DFT (PBEsol) predicts that monoclinic GaAl4P4As (Cm, no. 8) has an incompressibility of 83 GPa. HSE12s predicts that the (100) surface of MgNiSn2 (Cmmm) (6.9 Å film) has a work function of 4.33 eV. SevenNet-l3i5 (machine-learned potential) gives tetragonal Mn2Pt10AsP (I4/mmm, no. 139) a VRH shear modulus G of 36.42 GPa, a Hill Young's modulus EH of 102.3 GPa, a highest zone-center phonon frequency of the computed cell of 227.9 cm⁻¹, an excess enthalpy over a mechanical mixture of P4/mmm MnPt5P and P4/mmm MnPt5As of 12.05 meV per atom, a ν (Hill average) of 0.404 and a longitudinal wave speed cL in a polycrystal of 3.723 km s⁻¹. hybrid DFT (HSE06) predicts that a neutral Au antisite on the Nb site in orthorhombic NbRuAu (Cmcm, no. 63) (36 atoms per supercell) has a density of states within about 0.4 eV of the Fermi energy of 0.331 states/eV per atom. BLYP gives a (010)-oriented surface of orthorhombic BaSrZnP2 (Cmc21, no. 36) (film thickness 8.3 Å) a calculated lowest direct bandgap of 0.824 eV. DFT (r2SCAN) predicts that a (11-20)-oriented surface of rhombohedral Ba3As (R-3m, no. 166) (film thickness 4.6 Å) has a density of states within about 0.2 eV of the Fermi energy of 1.429 states/eV per atom. DFT (PBEsol) gives a (001)-oriented surface of orthorhombic TlCO2H (Pnna, no. 52) (film thickness 5.8 Å) an EA of 3.66 eV. hybrid DFT (HSE06) predicts that Si substituting for Ga in In3GaNAs3 (P1) (1 in 4) has a density of states within about 0.4 eV of the Fermi energy of 0.081 states/eV per atom.